Calculated properties

Q: What does binary-encounter-Bethe (BEB) theory on G0W0 levels//ωB97X-D3(BJ) give for gaseous Zn(dmae) (name: (2-dimethylaminoethoxo)zinc) (remark: this method missed its lab check)?
A: The maximum of the total ionization cross section σ_ion(E) for electron collisions is 18.3 Å².

Task: estimate the G0W0@ωB97X-D3(BJ)//ωB97X-D3(BJ) result for gaseous Si(NMe2)3(OiPr) (name: tris(dimethylamino)(isopropoxy)silane).
Answer: binding energy of occupied level 13 counted down from the HOMO, degenerate levels counted once 15.5 eV, binding energy of occupied level 14 counted down from the HOMO, degenerate levels counted once 16.1 eV, binding energy of occupied level 15 counted down from the HOMO, degenerate levels counted once 16.5 eV, binding energy of occupied level 16 counted down from the HOMO, degenerate levels counted once 17.5 eV and binding energy of occupied level 17 counted down from the HOMO, degenerate levels counted once 19.3 eV

Q: What does r²SCAN give for a Ga atom (with a share of the trapped electrons; neighbours O at 1.88, 1.97 and 2.03 Å; nearest metal Ga at 2.52 Å; 1.51 Å from the defect) at an O vacancy with one H 2.2 Å away (charge -1; as H on metal; the missing O was bonded to 3 Ga; the metals nearest to the vacant site are Ga at 1.5 Å, Ga at 1.6 Å, Ga at 2.2 Å, In at 3.2 Å and Ga at 3.4 Å) in In-Ga-O in the amorphous phase (In:Ga at. ratio 1:5) (remark: a learned potential made the glass; metals trap two of the electrons, and in HSE06 such forms are almost never as stable as charge +1)?
A: The additional s electron count in the atom's sphere compared with its defect-free value is 0.14.

Q: What does PBEsol at r2SCAN's lattice give for a N_O center in hexagonal lanthanum oxide (charge state +4, 4-coordinated O site, C1 but close to Cs symmetry)?
A: The ⟨d(N–O)⟩ over 2 O neighbors of the defect N is 1.364 Å.

Task: estimate the HSE result for Ti_Si near the interface of SiO2 with the polar (0001) and (000-1) faces of 4H-SiC (1.3 Å into the amorphous SiO2 from interface 2, the C face, (000-1), of 4H-SiC against SiO2, at a site bonded to 1 C + 3 O) (remark: one site in one model; one charge is only metastable; this method missed its lab check).
Answer: fixed-geometry -1 → 0 level above the valence-band edge of 4H-SiC 2.66 eV, reorganization energy in the final charge state, q = -1 → 0 0.84 eV and mass-weighted distortion ΔQ (0/-1) 2.4 amu^½ Å

Task: estimate the transition-state theory with Eckart tunneling on r2SCAN-D4//ωB97X-D3(BJ) result for the gas-phase protolysis SiF2(CH3)2 + HF → SiF3CH3 + CH4 (remark: the same calculation in ωB97M-V missed its lab check on rates).
Answer: log10 of the high-pressure-limit rate constant (cm³ molecule⁻¹ s⁻¹) at 100 °C -29.5, log10 of the high-pressure-limit rate constant (cm³ molecule⁻¹ s⁻¹) at 200 °C -26.1, log10 of the high-pressure-limit rate constant (cm³ molecule⁻¹ s⁻¹) at 300 °C -23.8 and log10 of the high-pressure-limit rate constant (cm³ molecule⁻¹ s⁻¹) at 400 °C -22.2

Task: estimate the rev-vdW-DF2 result for the band of the in-plane vibration of H bonded to three Ru (the lower in wavenumber of 2 such; one mode per cell) at the reacting site after the step Pt(MeCp)Me3 → C9H15Pt* + H* (Pt(MeCp)Me3 dissociates at a C-H bond of the ring's methyl) on Ru(0001), with a quarter layer of O in hcp hollows (2×2) (1.0 nm² cell) (remark: not checked against measurements; the product may have lower forms).
Answer: IIR per cell (E ⊥ surface) 0.1 km/mol

Q: What does LAK on r2SCAN geometries give for an O atom (bonded to 2 In and 2 Zn; 3.56 Å from the defect) at an O vacancy (charge 0; the missing O was bonded to 3 In and 1 Zn; nearest metals Zn at 1.7 Å, In at 2.0 Å, In at 2.2 Å, In at 2.8 Å and Zn at 3.0 Å) in amorphous phase of In-Ga-Zn-O with 5:1:3 cation stoichiometry (remark: such values missed their lab check; a learned potential made the glass; it may ionize in a larger cell)?
A: The C_Q(¹⁷O) is 2.28 MHz.